Calculated properties

r²SCAN predicts that the (101) surface of Ba4GeSi (space group P4/mmm) (remark: on (101), with the saddle 0.01 eV below the gas) has a barrier to splitting gaseous NH3 in r2SCAN of 0.00 eV. LAK gives Na3LiO2 (space group P-1) a volume of 13.1 Å³ per atom. r2SCAN+rVV10 predicts that Pt₂Se₃ (space group R3̄m) has an energy of formation of -0.40 eV per atom. r2SCAN+D4 gives Ra₂S(011̄3) (space group P3̄m1) a surface energy of 0.34 J/m².